DFT results

Y₃GeTe₂ (space group C2/m), chlorine-for-tellurium substitution (ClTe) (site 1 of 3), 1 out of 12 by PET-OMat-S (machine-learned potential) → substitution energy E_sub -0.07 eV
Ta₄CoSi (space group P4/mcc) by HSE06 → DOS within ~0.4 eV of E_F 0.517 states/eV per atom